{"formula": "Pb2PdO3", "sg": "Immm", "xc": "r2SCAN", "ρ [g cm⁻³]": 10.06, "average nearest-neighbor distance [Å]": 2.193, "lattice parameter a [Å]": 3.582, "lattice parameter b [Å]": 4.044, "c lattice constant [Å]": 12.96, "⟨d⟩ from the Pb site to its 7 NNs [Å]": 2.654}
{"formula": "Li8ZrSnO8", "sg": "Amm2", "xc": "HSE06", "ρ [g cm⁻³]": 3.446, "average nearest-neighbor distance [Å]": 1.947, "lattice parameter a [Å]": 6.374, "lattice parameter b [Å]": 8.154, "c lattice constant [Å]": 7.297, "⟨d⟩ from the Zr site to its 4 NNs [Å]": 1.971}
{"formula": "LaYAl2", "sg": "Fm-3m", "xc": "PBEsol", "ρ [g cm⁻³]": 4.778, "average nearest-neighbor distance [Å]": 3.168, "lattice parameter a [Å]": 7.317, "shortest Al nearest-neighbor distance [Å]": 3.168}
{"formula": "Sc2TiN3", "sg": "Cmcm", "xc": "r2SCAN", "ρ [g cm⁻³]": 4.675, "average nearest-neighbor distance [Å]": 2.161, "lattice parameter a [Å]": 4.399, "lattice parameter b [Å]": 13.18, "c lattice constant [Å]": 4.406}
{"formula": "Pb6CdSnSe8", "sg": "P2/m", "xc": "r2SCAN", "ρ [g cm⁻³]": 7.701, "average nearest-neighbor distance [Å]": 2.994, "lattice parameter a [Å]": 7.486, "lattice parameter b [Å]": 4.313, "c lattice constant [Å]": 14.29, "angle between the a and c axes of the conventional cell [°]": 100.1}
{"formula": "ZrRuCoGa", "sg": "P-42m", "xc": "PBEsol", "ρ [g cm⁻³]": 9.351, "average nearest-neighbor distance [Å]": 2.632, "lattice parameter a [Å]": 6.127, "c lattice constant [Å]": 6.072}
{"formula": "Y3CuSnSe7", "sg": "P63", "xc": "r2SCAN", "ρ [g cm⁻³]": 5.666, "average nearest-neighbor distance [Å]": 2.546, "lattice parameter a [Å]": 10.20, "c lattice constant [Å]": 6.514, "⟨d⟩ from the Y site to its 9 NNs [Å]": 3.122, "experiment": "density 5.8564 g/cm³ (hexagonal, calculated from X-ray cell), a = 10.127, c = 6.359 Å (hexagonal)"}
{"formula": "Mg2Cd5ZnO8", "sg": "P4mm", "xc": "rev-vdW-DF2", "ρ [g cm⁻³]": 5.972, "average nearest-neighbor distance [Å]": 2.156, "lattice parameter a [Å]": 4.089, "c lattice constant [Å]": 13.37, "⟨d⟩ from the Cd site to its 4 NNs [Å]": 2.230}